{"compound": "SrPbO2", "space_group": "P4/mmm", "method": "SevenNet-0 (machine-learned potential)", "SrO–PbO mixing energy (Fm3̄m endmembers as reference) [meV atom⁻¹]": -4.684}